Calculated properties

[RPBE] H at the Σ7 (321)[-111] symmetric tilt grain boundary in fcc Cu, one solute atom per 0.96 nm² (remark: the same calculation in r2SCAN missed its lab check): ΔE_seg for the lowest-energy segregation site, bulk Cu interstitial reference (negative = attractive) = -0.12 eV
[r2SCAN] C at the Ta-terminated Cu(111)/B1-TaN(111) coincidence interface, minimum-energy interstitial site, 1 solute atom/0.72 nm², supercell matching 13:9 surface cells, rotation θ = 13.9°, ε(TaN) = -2.3%, -2.3% (remark: not checked against measurements; an idealized interface, with no sites tried inside the TaN; the partner has distorted): segregation energy relative to an interstitial site in bulk Cu (negative = favorable segregation) = -2.07 eV
[r2SCAN] C at the Cu(001)/TiN(001) coincidence interface, minimum-energy interstitial site, 1 solute atom/0.83 nm², supercell matching 13:9 surface cells, rotation θ = 33.7°, ε(TiN) = 1.5%, 1.5% (remark: not checked against measurements; an idealized interface, with no sites tried inside the TiN): segregation energy relative to an interstitial site in bulk Cu (negative = favorable segregation) = -1.45 eV